First-principles data

crystal & system & method & remark & result \\
\hline
α-cristobalite SiO$_2$(101) with 4.9 OCH$_3$ per nm² & etch step (*O)3Si(OCH3) + HF(g) + NH3(g) → (*O)2SiF(OCH3) + *OH + NH3(g) (HF breaking the Si-O back bond, with NH3 as the proton's relay), 1.63 nm² cell & HSE06-D3(BJ)//r2SCAN+rVV10 with a ωB97M-V cluster correction & r2SCAN+rVV10 missed its lab check on barriers & activation barrier relative to the adsorbed reactants 1.00 eV; energy of the transition state with respect to the infinitely separated reactants 0.01 eV; reverse barrier from an intermediate 0.15 eV \\
(110) surface of germanium with every outermost atom terminated by a single hydrogen atom & etch step (*Ge)(*GeH)2Ge(OH) + H2O(g) → (*GeH)2Ge(OH)2 + *GeH (H2O breaking the Ge-Ge back bond), 1.36 nm² cell & RPBE//r2SCAN+rVV10 & r2SCAN+rVV10 missed its lab check on barriers; a higher saddle may lie on the way; the saddle covers only part of the step & activation barrier relative to the adsorbed reactants 1.47 eV; energy of the transition state with respect to the infinitely separated reactants 1.36 eV; activation energy of the reverse reaction 0.82 eV \\
bare InP(110) surface & etch step (*F)(*P)(*PF)2InF2 → the surface without it + InF3(g) (InF3 leaving; once the site has reacted with 3 F2), 1.47 nm² cell & rev-vdW-DF2//r2SCAN+rVV10 & not checked against measurements; a lower path may exist; it's only for a move to another site; the saddle may be that of another motion & E$_a$ 0.60 eV; reverse barrier from an intermediate 0.62 eV \\
otherwise clean Ge(111)-2×2 with adatoms & reaction F* + H* → HF(g) (recombinative desorption) at an adatom and the nearest rest atom (Ge-F and Sn-H), 1.66 nm² cell & rev-vdW-DF2//r2SCAN+rVV10 & r2SCAN+rVV10 missed its lab check on barriers & E$_a$ 0.94 eV; barrier for the back reaction of the adsorbed products 0.68 eV \\
Ir(111)-p(2×2)-O with 0.25 ML O in fcc hollow sites & reaction Ru(EtCp)2 → Ru(EtCp)* + EtCp* (dissociative adsorption), 1.02 nm² cell & rev-vdW-DF2//r2SCAN+rVV10 & r2SCAN+rVV10 missed its lab check on barriers; a higher saddle may lie on the way; a lower path may exist; the saddle covers only part of the step & activation barrier relative to the adsorbed state 1.01 eV; E$_{TS}$ − E(separated reactants) -0.37 eV; reverse reaction barrier 0.67 eV; maximum uphill energy along the reaction pathway, from any state to any later one 1.01 eV \\
AlN(0001):F (3 F per 4 top Al) & ligand transfer F* + BCl3 → Cl* + BFCl2, which hands Cl to a top Al atom (originally bonded to 3 N and 3 F), 1.33 nm² cell & RPBE//r2SCAN+rVV10 & r2SCAN+rVV10 missed its lab check on barriers; a higher saddle may lie on the way; the polar slab has an unscreened field & activation barrier relative to the adsorbed state 0.61 eV; E$_{TS}$ − E$_{separated}$ reactants -0.10 eV; E$_{TS}$ − E$_{products}$(ads) 0.58 eV \\
otherwise clean (10-10)-oriented InN surface & reaction H2O(g) + H* → OH* + H2(g) (exchange with a surface group; the molecule's H atom bonds to the surface group's H atom, and the rest of the molecule stays on the surface) at a surface In atom, 1.61 nm² cell & rev-vdW-DF2//r2SCAN+rVV10 & not checked against measurements & activation barrier relative to the adsorbed state 0.80 eV; E$_{TS}$ − E(separated reactants) 0.05 eV; barrier for the back reaction of the adsorbed products 0.45 eV \\
OH/H-terminated Si(100)-(2×1), one OH and one H per dimer, with the OH groups all on one side of the row & etch step (*Si)2(*SiH)Si(OH) + HBr(g) → (*Si)2(*SiH)SiBr + H2O(g) (HBr replacing OH), 1.18 nm² cell & RPBE//r2SCAN+rVV10 & r2SCAN+rVV10 missed its lab check on barriers; a higher saddle may lie on the way; the saddle covers only a later part of the step; the surface is metastable, as it has a lower form & activation barrier relative to the adsorbed state 0.67 eV \\
clean Ge(001)-(2×1) surface & reaction C (adatom) + Ge (top layer) → C (top layer) + Ge (adatom) (an adatom's exchange into the top layer), 2.56 nm² cell & RPBE//r2SCAN+rVV10 & not checked against measurements & E$_a$,fwd, largest local-minimum-to-saddle rise 0.18 eV \\
otherwise clean Si(001)-2×1, with its top layer of Ge & reaction CH2* → CH* + H* (decomposition of an adsorbed fragment; the group's H moves to a surface Ge atom that is two bonds from its site) bridging the two atoms of one dimer (Ge and Ge), 2.36 nm² cell & rev-vdW-DF2//r2SCAN+rVV10 & r2SCAN+rVV10 missed its lab check on barriers & E$_a$ 2.54 eV; reverse barrier height 1.28 eV \\
hydroxylated monoclinic HfO$_2$(001) with 7.6 bridging OH/nm² & reaction O-H* + Si2Cl6 → O-Si(SiCl3)Cl2* + HCl (first ligand exchange; SiCl3 = trichlorosilyl), 1.06 nm² cell & RPBE//r2SCAN+rVV10 & r2SCAN+rVV10 missed its lab check on barriers; a higher saddle may lie on the way; a lower path may exist & E$_a$,fwd, largest local-minimum-to-saddle rise 1.65 eV; E$_{TS}$ − E(separated reactants) 1.90 eV \\
β-Si$_3$N$_4$(0001) surface with 6.0 NH$_2$/nm² and 6.0 NH/nm² & reaction N-SiH2(NHtBu)* + N → N-SiH(NHtBu)* + NH (hydrogen abstraction by a radical; following N-H* + SiH2(NHtBu)2 → N-SiH2(NHtBu)* + tBuNH2; the grafted Si is bonded to one NH of the surface), 1.50 nm² cell & RPBE//r2SCAN+rVV10 & not checked against measurements & energy barrier relative to the adsorbed reactants 0.21 eV; barrier height measured from the separated reactants 0.26 eV; transition-state energy relative to the adsorbed products 0.22 eV; overall energy barrier including desorption (largest rise from any state to a subsequent one) 0.26 eV \\
hydroxylated hexagonal La$_2$O$_3$(0001) surface with 10.0 OH/nm² & reaction O-H* + AlEt3 → O-AlEt2* + C2H6 (first ligand exchange), 1.20 nm² cell & r2SCAN+rVV10 & this method missed its lab check on barriers & activation barrier relative to the adsorbed state 0.55 eV; E$_{TS}$ − E(separated reactants) -1.90 eV; barrier for the back reaction of the adsorbed products 1.90 eV \\
4H-polytype SiC(0001) otherwise covered by H & reaction H(g) + NH2* → NH* + H2(g) (abstraction by a radical) at a surface Si atom, a neighbouring Si bears H, 0.98 nm² cell & ωB97M-V//r2SCAN+rVV10 with a CCSD(T) cluster correction & r2SCAN+rVV10 missed its lab check on barriers & activation barrier relative to the adsorbed state 0.83 eV; E$_{TS}$ − E(separated reactants) 0.84 eV; barrier for the back reaction of the adsorbed products 0.46 eV; overall energy barrier including desorption (largest rise from any state to a later one) 0.84 eV \\
Mo(110) whose terrace holds 0.9 I atoms per nm² & etch step *MoI + *I → MoI2(g) (the Mo is an adatom, and takes I from the terrace), 1.12 nm² cell & r2SCAN+rVV10 & not checked against measurements; a higher saddle may lie on the way & E$_a$ 0.30 eV; E$_{TS}$ − E$_{products}$(ads) 0.14 eV \\
RuAl(110) with 1.0 F per square nanometre adsorbed on its terrace & etch step *RuF3 + *F → RuF4(g) (the Ru is an adatom, and takes F from the terrace), 1.00 nm² cell & r2SCAN+rVV10 & not checked against measurements; a higher saddle may lie on the way; r2SCAN+rVV10's magnetism here may be an artefact & E$_a$ 1.23 eV \\
carbon-bridged OSG (SiCOH) with bridging CH$_2$:O = 1:3 (model Si$_{32}$C$_{16}$O$_{48}$H$_{32}$) & reaction Si-O + CH3OH → Si-OCH3 + H-O of one molecule with one Si-O bond, at the bond with the lowest transition state found & r2SCAN on r2SCAN+rVV10 geometries & barely checked against measurements; the glass is a bond-switching model; probably about 0.2 eV too low, to judge by coupled cluster on molecules & barrier height from the molecule's lowest-energy configuration adjacent to the bond 1.37 eV \\
clean (110) surface of AlSb & reaction Si2H6(g) → SiH3* + SiH3* (dissociative adsorption; SiH3 goes to the Sb atom and SiH3 to the Al atom) at two bonded surface atoms (bare Al and bare Sb), 1.61 nm² cell & HSE06-D3(BJ)//r2SCAN+rVV10 & r2SCAN+rVV10 missed its lab check on barriers & activation barrier relative to the adsorbed state 1.44 eV; E$_{TS}$ − E(separated reactants) 0.52 eV; reverse reaction barrier 1.69 eV; maximum uphill energy along the reaction pathway, from any state to any later one 1.44 eV \\
InGaZnO$_4$ glass & reaction Zn-O + H2 → Zn-H + H-O of one molecule with one Zn-O bond, at the bond with the lowest transition state found & PBE0-D3(BJ) on r2SCAN+rVV10 geometries & barely checked against measurements; a learned potential made the glass; probably about 0.2 eV too low, to judge by coupled cluster on molecules; the search is unsure in glasses with a metal; reducing the cations instead may be far more favourable & barrier height from the molecule's lowest-energy configuration adjacent to the bond 1.02 eV \\
LiF surface with (100) orientation & ligand transfer F* + Al(C2H5)3 → C2H5* + AlF(C2H5)2, which hands C2H5 to a top Li atom (originally bonded to 5 F), 1.18 nm² cell & HSE06-D3(BJ)//r2SCAN+rVV10 & r2SCAN+rVV10 missed its lab check on barriers; a higher saddle may lie on the way; a lower path may exist; the saddle covers only part of the step & activation barrier relative to the adsorbed state 2.39 eV; E$_{TS}$ − E$_{separated}$ reactants 0.88 eV; reverse barrier from an intermediate 1.42 eV; overall barrier including desorption (largest rise from any state to a later one) 3.01 eV \\
OH-terminated amorphous Ta$_2$O$_5$ (4.7 OH/nm²) & reaction O-H* + AlCl3 → O-AlCl2* + HCl (first ligand exchange), 1.27 nm² cell & HSE06-D3(BJ)//r2SCAN+rVV10 & r2SCAN+rVV10 missed its lab check on barriers; a higher saddle may lie on the way; one patch of a glass that a learned potential made; other bonds change too & activation barrier relative to the adsorbed state 1.16 eV \\
amorphous ZrSiO4 & reaction Si-O + NH3 → Si-NH2 + H-O of one molecule with one Si-O bond, at one 1.64 Å bond picked as typical, with the attacked Si bonded to 4 O, and the leaving O to 1 Si and 2 Zr at angles of 113° and 132° to the bond & PBE0-D3(BJ) on r2SCAN+rVV10 geometries & barely checked against measurements; a learned potential made the glass; other bonds change too; probably about 0.2 eV too low, to judge by coupled cluster on molecules; the search is unsure in glasses with a metal; includes the molecule's move from another atom, where it may react more easily & barrier height from the molecule's lowest-energy configuration adjacent to the bond 3.13 eV \\
unmodified anatase TiO$_2$(001) & etch step CF3I(g) → CF3 (on 1 O and 1 Ti) + I (on 1 Ti), with the surface's Ti-O parted (CF3I breaking its C-I bond), 1.28 nm² cell & rev-vdW-DF2//r2SCAN+rVV10 & not checked against measurements; the surface is metastable, as it has a lower form & activation barrier relative to the adsorbed state 1.76 eV; E$_{TS}$ − E$_{separated}$ reactants 1.00 eV; E$_a$,rev 3.21 eV \\
bare (110) surface of In$_{0.5}$Ga$_{0.5}$As & etch step *InCl + HCl(g) → *InCl-Cl + H (on 1 As) (HCl splitting its H-Cl bond; once the site has reacted with 1 HCl), 1.46 nm² cell & RPBE//r2SCAN+rVV10 & not checked against measurements; a higher saddle may lie on the way; the alloy is an ordered stand-in; the saddle covers only a later part of the step & activation barrier relative to the adsorbed reactants 0.19 eV; energy of the transition state with respect to the infinitely separated reactants 0.10 eV \\
hydroxylated bixbyite In$_2$O$_3$(111) with 3.4 bridging OH/nm² & reaction O-H* + GaCl3 → O-GaCl2* + HCl (first ligand exchange), 1.78 nm² cell & HSE06-D3(BJ)//r2SCAN+rVV10 & r2SCAN+rVV10 missed its lab check on barriers; other bonds change too; the saddle covers only part of the step & activation barrier relative to the adsorbed state 1.46 eV; E$_{TS}$ − E(separated reactants) -1.36 eV; reverse barrier from an intermediate 1.55 eV; overall energy barrier including desorption (largest rise from any state to a later one) 1.64 eV \\
diamond(111) with one H on each top C atom & etch step (*C)3CH + NF2(g) → (*C)3C• + NHF2(g) (NF2• taking H), 0.88 nm² cell & HSE06-D3(BJ)//r2SCAN+rVV10 & this method missed its lab check on barriers; a state is metallic, and so sensitive to the k-mesh; its electronic state is in doubt; semilocal DFT tends to lower or remove radicals' barriers & activation barrier relative to the adsorbed reactants 1.02 eV; overall energy barrier (largest increase from any state to a subsequent one, including desorption) 1.24 eV \\
amorphous Y2Si2O7 & reaction Si-O + NH3 → Si-NH2 + H-O of one molecule with one Si-O bond, at one 1.64 Å bond picked as typical, with the attacked Si bonded to 4 O, and the leaving O to 2 Si and 1 Y at angles of 101° and 121° to the bond & r2SCAN+rVV10 & barely checked against measurements; a learned potential made the glass; other bonds change too; probably about 0.2 eV too low, to judge by coupled cluster on molecules; the search is unsure in glasses with a metal; the highest of 2 saddles & barrier height from the molecule's lowest-energy configuration adjacent to the bond 0.21 eV \\
BPSG oxide with atomic ratios B/Si = 3/14 and P/Si = 2/14 (simulation cell Si$_{28}$B$_6$P$_4$O$_{75}$) & reaction Si-O + HBr → Si-Br + H-O of one molecule with one Si-O bond, at the bond with the lowest transition state found & rev-vdW-DF2 on r2SCAN+rVV10 geometries & barely checked against measurements; the glass is a bond-switching model; probably about 0.2 eV too low, to judge by coupled cluster on molecules; a higher saddle may lie on the way & barrier height from the molecule's lowest-energy configuration adjacent to the bond 0.88 eV \\
GaN(10-10), with one F on each top Ga and one H on each top N & etch step *GaF + *NH + HF(g) → *GaF-F + *NH-H (HF splitting its H-F bond over GaF and NH), 0.99 nm² cell & RPBE//r2SCAN+rVV10 & not checked against measurements & activation barrier relative to the adsorbed reactants 1.92 eV; energy of the transition state with respect to the infinitely separated reactants 1.71 eV; activation energy of the reverse reaction 0.32 eV \\
clean aluminum (111) surface & reaction SiH4 → SiH3* + H* (dissociative adsorption), 1.10 nm² cell & rev-vdW-DF2//r2SCAN+rVV10 & r2SCAN+rVV10 missed its lab check on barriers; a barrierless path may exist; a higher saddle may lie on the way & activation barrier relative to the adsorbed state 0.72 eV; E$_{TS}$ − E(separated reactants) 0.52 eV; reverse reaction barrier 0.41 eV; maximum uphill energy along the reaction pathway, from any state to any later one 0.72 eV \\
hydroxylated α-Al2O3(0001), with 15.3 bridging OH per nm² & reaction O-H* + Fe(iPr-amd)2 → O-Fe(iPr-amd)* + HiPr-amd (first ligand exchange; iPr-amd = N,N'-diisopropylacetamidinato), 1.37 nm² cell & rev-vdW-DF2//r2SCAN+rVV10 & r2SCAN+rVV10 missed its lab check on barriers; crowded by its periodic images & activation barrier relative to the adsorbed state 0.28 eV; E$_{TS}$ − E(separated reactants) -0.58 eV; barrier for the back reaction of the adsorbed products 0.39 eV \\
bare IrO$_2$(110) surface & etch step *OH + *OH → *O + H2O(g) (H2O forming from OH and a neighbouring OH; once the site has reacted with 2 HBr), 1.20 nm² cell & r2SCAN+rVV10 & not checked against measurements; the initial surface may have a lower form & E$_a$ 2.77 eV; E$_{TS}$ − E$_{products}$(ads) 1.28 eV \\